Calculated properties

We ran DFT-HSE06 on K14Mg13ZnH16F26 [P-42m] (carriers: holes) and found that its smallest principal hole effective mass (HSE06) is 0.54 mₑ, its assured HSE06 hole DOS effective mass is 0.88 mₑ, its HSE06 hole complexity factor is 1.1, its assured hole Fermi surface complexity factor (HSE06) is 1.1 and its smallest HSE06 direct gap between the top two valence bands near the band edge is 2.06 eV.